First-principles data

compound & space group & system & experiment & method & calculated band gap [eV] \\
\hline
cubic SrTiO3 & Pm-3m & +2.4% uniaxial strain along [111] & unstrained SrTiO3 (cubic perovskite, Pm-3m): band gap = 3.2 eV & WC & 1.8 \\
Hf$_{2}$ZrS$_{6}$ & No. 12 & - & - & HSE06@PBE & 1.7 \\
IrCoNiSi6 & I4mm & - & - & DFT (LDA) & 0.0 \\
HfZrGe$_{2}$O$_{8}$ & No. 3 & - & - & GW (G0W0 from PBE) & 5.5 \\